DFT results

According to hybrid DFT (HSE06), the (11-20) surface of Hf3ZrBi2P2 in P3m1 (7.6 Å film) has a work function Φ of 4.04 eV.

According to DFT (r2SCAN), a (11-20) slab of Al4Ni2IrRu in #166 (8.3 Å thick film) has a work function Φ of 4.96 eV.

At the DFT (r2SCAN) level, a (100) slab of rutile-type chromium(IV) oxide (4.4 Å thick film) shows a work function Φ of 6.31 eV.

According to DFT-PBEsol, a (10-10) slab of Al3In2RhY3 in #189 (12.3 Å thick film) has a work function Φ of 3.53 eV.

At the DFT (LDA) level, the (110) surface of Ba5AgZn4 in P4/mmm (5.7 Å film) shows a work function Φ of 1.06 eV.

According to DFT (r2SCAN), the (11-20) surface of HfZrCSb in P-3m1 (8.5 Å film) has a work function Φ of 3.96 eV.

At the hybrid DFT (HSE06) level, a (100) slab of AlCuLaSi2 in #119 (8.1 Å thick film) shows a work function Φ of 3.77 eV.

At the DFT (r2SCAN) level, the (101) surface of rutile MoO2 in P42/mnm (10.4 Å film) shows a work function Φ of 4.32 eV. In experiments on MoO2 (P21/c), the work function is 5.9 eV (photoemission spectroscopy).